Simulation summary

DFT-LDA gives PbSnSe2 in P4mm, no. 99 (remark: doubtful: the cell is unstable against strain in DFT) a stiffness matrix element C11 of 28.70 GPa, a stiffness matrix element C12 of 100.2 GPa, a stiffness matrix element C13 of 28.97 GPa, a stiffness matrix element C33 of 47.38 GPa and a stiffness matrix element C44 of -1.38 GPa. MACE-MPA-0 (machine-learned potential) predicts that SrVS3 in P6_3/mmc, no. 194 has a stiffness matrix element C11 of 61.94 GPa, a stiffness matrix element C12 of 42.80 GPa, a stiffness matrix element C13 of 22.88 GPa, a stiffness matrix element C33 of 91.51 GPa and a stiffness matrix element C44 of -18.80 GPa.